Calculated properties

Al₂O₅Si in Cmcm, no. 63; PBE; ΔE (vs. P-1 phase): 92.19 meV atom⁻¹